Simulation summary

With r²SCAN+rVV10, we obtain for orthorhombic Cs2ZrP2 in Ibam, orthorhombic a nearest neighbours (Zr–P) of 2.54 Å and a nearest neighbours (Cs–P) of 3.57 Å.
With DFT-r2SCAN, we obtain for orthorhombic VMn3Rh4 in Pmmm, orthorhombic a nearest neighbours (V–Rh) of 2.53 Å and a nearest neighbours (Mn–Rh) of 2.60 Å.
With r²SCAN+U, we obtain for tetragonal CrZrTaO6 in P4_2nm, tetragonal a nearest neighbours (Ta–O) of 1.97 Å, a nearest neighbours (Cr–O) of 2.00 Å and a nearest neighbours (Zr–O) of 2.07 Å.
Calculations on SrNi5Sb2 in Immm with DFT-r2SCAN yield a nearest neighbours (Ni–Ni) of 2.37 Å, a nearest neighbours (Ni–Sb) of 2.45 Å and a nearest neighbours (Sr–Ni) of 3.19 Å.
Calculations on Y6PtSe5 in C2/m with DFT-r2SCAN yield a nearest neighbours (Y–Pt) of 2.76 Å and a nearest neighbours (Y–Se) of 2.91 Å.
Calculations on orthorhombic Fr2PoSe2 in Cmc2_1, orthorhombic with r²SCAN+rVV10 yield a nearest neighbours (Po–Se) of 2.68 Å and a nearest neighbours (Fr–Se) of 3.68 Å.
Calculations on CaLaAgFeO6 in Pc with r²SCAN+U yield a nearest neighbours (Fe–O) of 1.79 Å, a nearest neighbours (Ag–O) of 2.00 Å, a nearest neighbours (Ca–O) of 2.31 Å and a nearest neighbours (La–O) of 2.44 Å.
With r²SCAN+U, we obtain for quadruple perovskite YCu3Mn4O12 a nearest neighbours (Mn–O) of 1.92 Å, a nearest neighbours (Cu–O) of 1.95 Å and a nearest neighbours (Y–O) of 2.52 Å.